Computed values

## hafnium vanadium oxide (HfVO₄) (I4̄m2)
PBE+U results
maximum atom-resolved spin moment: 1.157 μ_B

## molybdenum sulfide (MoS₂), ultrathin sheet, bilayer, 180° twist, S above a hollow site
PBE+D3(BJ) results
electron affinity χ: 4.18 eV

## Ca₂Bi intermetallic (I4/mmm)
PBEsol results
formation energy per atom: -0.80 eV/atom

## ScGaAlBP₄ (P1), 2/2 superlattice
PBE results
me*: 0.44 m_0

## YScAlInN₄ (Cm), 1/1 superlattice
MACE-MPA-0 (machine-learned potential) results
formation energy per atom: -1.05 eV/atom

## Ti4Si3Ge (Pmmm)
PBEsol results
a-axis lattice constant: 3.614 angstrom
lattice parameter b: 4.251 angstrom
cell length c: 7.553 angstrom
density: 4.986 g/cc
average nearest-neighbor distance ⟨dNN⟩: 2.601 angstrom
mean interatomic distance between titanium and its 12 nearest neighbouring atoms: 2.749 angstrom

## ZrNBr, ultrathin sheet, parallel bilayer, Br-on-N stacking
PBE+D3(BJ) results
a-axis lattice constant: 3.626 angstrom
average nearest-neighbor distance ⟨dNN⟩: 2.386 angstrom
thickness excluding van der Waals radii: 16.31 angstrom
centre-to-centre interlayer spacing: 9.753 angstrom

## indium aluminum arsenide (InAlAs₂) (R3m)
PBE results
me*: 0.03 m_0

## cadmium chloride (CdCl₂), ultrathin sheet, parallel bilayer, Cl-on-Cd stacking
LDA results
calculated band gap: 3.68 eV

## vanadium sulfide (VS₂), ultrathin sheet
LDA results
maximum atom-resolved spin moment: 0.001 μ_B

## platinum selenide (PtSe₂), ultrathin sheet, 180°-twisted bilayer with Se directly above non-interfacial Se
LDA (VWN) results
calculated lowest direct band-gap energy E_dir: 1.023 eV

## TaNb2N3 (Cm)
PBE results
mean atomic volume: 10.9 Å^3/atom

## CuAu-ordered AlGaN₂, 1/1 superlattice
PBEsol results
hole conductivity effective mass (directional harmonic mean): 0.506 m_0

## Ba2Cd2BiAsF2 (P21/m), 2 + 2 superlattice
PET-MAD-S 1.6 (machine-learned potential) results
isotropic shear modulus μ (Hill approximation): 21.18 GPa
VRH Young's modulus: 54.17 GPa
Poisson's ratio from the Hill-averaged bulk and shear moduli: 0.279
longitudinal wave velocity of the polycrystalline aggregate: 3.191 km s⁻¹
vt (polycrystal): 1.767 km s⁻¹
θD from the mean sound velocity: 200.1 K

## InAlNSb (P3m1)
MACE-MPA-0 (machine-learned potential) results
mean atomic volume: 22.3 Å^3/atom

## Zn₂STe (P3m1)
PBE results
mean atomic volume: 24.6 Å^3/atom